Calculated properties

monoclinic ZnSi in P21/m by r2SCAN → volume 18.0 Å³ per atom